Computed values

PET-OMAD-S (machine-learned potential) run on rhombohedral TlPbTeCl in R3m, #160 finished: lowest optical phonon at the zone centre (negative if imaginary) = 41.05 cm⁻¹
PBEsol run on monoclinic NbMoGe4 in C2/m, #12 finished: lowest optical phonon at the zone centre (negative if imaginary) = 147.1 cm⁻¹, electron-phonon coupling constant λ = 0.235, electrons' mean free path at 300 K = 10.31 nm
r2SCAN run on tetragonal Rb2CaCl2I2 in I4/mmm, #139, at 6 gigapascals finished: lowest optical phonon at the zone centre (negative if imaginary) = 42.30 cm⁻¹, mean electronic relative permittivity = 3.188, long-wavelength refractive index (mean over directions) = 1.785, birefringence (extraordinary less ordinary index) = 0.051
r2SCAN run on Ba2LuSbO6 in R-3m, on the lattice of Ba2LuBiO6 finished: lowest optical phonon at the zone centre (negative if imaginary) = 75.55 cm⁻¹, mean electronic relative permittivity = 4.029, long-wavelength refractive index (mean over directions) = 2.007, birefringence (extraordinary less ordinary index) = -0.002
PBEsol run on rhombohedral InGa4As2Sb3 in R3m, #160 finished: lowest optical phonon at the zone centre (negative if imaginary) = 31.87 cm⁻¹
SevenNet-l3i5 (machine-learned potential) run on trigonal CaLa2Te3 in P-3m1, #164 finished: lowest optical phonon at the zone centre (negative if imaginary) = 54.38 cm⁻¹
rVV10 run on monoclinic Sn4S5Se3 in Pm, #6 finished: lowest optical phonon at the zone centre (negative if imaginary) = 27.14 cm⁻¹
PBEsol run on orthorhombic Ba3CaTe4 in Cmmm, #65 finished: lowest optical phonon at the zone centre (negative if imaginary) = 40.51 cm⁻¹, mean lattice thermal conductivity at 300 K = 3.304 W/(m K), mean lattice thermal conductivity at 300 K with a single isotope of each element = 3.336 W/(m K), mean electronic relative permittivity = 6.472, long-wavelength refractive index (mean over directions) = 2.544
PBEsol run on orthorhombic Ni2PdS4 in Cmmm, #65, at 3 gigapascals finished: lowest optical phonon at the zone centre (negative if imaginary) = 80.43 cm⁻¹
r2SCAN run on trigonal HfCr2SiC4 in P3m1, #156 finished: lowest optical phonon at the zone centre (negative if imaginary) = 85.49 cm⁻¹
rVV10 run on trigonal Ge2Bi2S5 in P-3m1, #164 finished: lowest optical phonon at the zone centre (negative if imaginary) = -88.57 cm⁻¹
SevenNet-0 (machine-learned potential) run on Fe4Ir in I4/m, +2% uniaxial strain along [110] finished: lowest optical phonon at the zone centre (negative if imaginary) = 112.0 cm⁻¹
PET-MAD-S 1.6 (machine-learned potential) run on tetragonal Li2RaGeSe4 in I-42m, #121, (001) plane strained biaxially by -0.8% finished: lowest optical phonon at the zone centre (negative if imaginary) = 50.43 cm⁻¹
MACE-MPA-0 (machine-learned potential) run on orthorhombic ScAl4P3Se3 in Pmm2, #25 finished: lowest optical phonon at the zone centre (negative if imaginary) = 38.64 cm⁻¹
vdW-DF3-opt1 run on trigonal TlSiS3 in P-31m, #162, (0001) plane strained biaxially by +0.5% finished: lowest optical phonon at the zone centre (negative if imaginary) = 24.75 cm⁻¹
PBEsol run on ferruccite (NaBF4) in Cmcm, at 1.5 GPa finished: lowest optical phonon at the zone centre (negative if imaginary) = 37.62 cm⁻¹
PBEsol run on CaTaN2 in R-3m finished: lowest optical phonon at the zone centre (negative if imaginary) = 166.0 cm⁻¹, resistivity from phonons at 300 K (in the basal plane) = 35.38 μΩ cm, resistivity from phonons at 300 K (along c) = 63.11 μΩ cm, electron-phonon coupling constant λ = 0.907, electrons' mean free path at 300 K = 2.868 nm
EAM (force field) run on orthorhombic Zr2Co2Ag in Immm, #71, (001) plane strained biaxially by -0.75% (remark: doubtful: it relaxed to a cell whose proportions differ from the given one's by over 8%) finished: lowest optical phonon at the zone centre (negative if imaginary) = 27.05 cm⁻¹
r2SCAN run on cubic TaAgCu4 in F-43m, #216 finished: lowest optical phonon at the zone centre (negative if imaginary) = 105.6 cm⁻¹
PET-OMat-S (machine-learned potential) run on orthorhombic TaNbN2 in Pmma, #51 finished: lowest optical phonon at the zone centre (negative if imaginary) = 138.1 cm⁻¹
HSE06 run on cinnabar-type CdTe in P3121, +1% uniaxial strain along [1-100] finished: lowest optical phonon at the zone centre (negative if imaginary) = 23.37 cm⁻¹
PBEsol run on orthorhombic Ti4Ta4SiGe3 in Amm2, #38, ε_biax = +2.4% in the (100) plane, all other strains zero finished: lowest optical phonon at the zone centre (negative if imaginary) = -47.54 cm⁻¹
r²SCAN+rVV10 run on IrBr3 in C2/m finished: lowest optical phonon at the zone centre (negative if imaginary) = 81.12 cm⁻¹
MACE-MPA-0 (machine-learned potential) run on tetragonal WMnAl in I4mm, #107 finished: lowest optical phonon at the zone centre (negative if imaginary) = 141.0 cm⁻¹